Simulation summary

At the PBEsol, quasi-harmonic to first order level, intermetallic LaPd2Al3 (space group #12) shows an average linear thermal expansion coefficient at room temperature (PBEsol) of 11.6 ×10⁻⁶ K⁻¹, an average linear thermal expansion coefficient from 300 to 1000 K calculated with PBEsol of 12.3 ×10⁻⁶ K⁻¹, an average Grüneisen parameter at room temperature (PBEsol) of 1.70 and a PBEsol thermal pressure coefficient at room temperature of 3.55 MPa/K.

Experimentally, CaZn2Si2O7(H2O) (junitoite) has a density of 3.5 g/cm³. At the r²SCAN+rVV10 level, junitoite (CaZn2Si2O7·H2O) shows a density of 3.57 g cm⁻³, a ΔE vs. competing phases of 1 meV/atom and a crystal binding energy relative to isolated atoms of 5.24 eV per atom.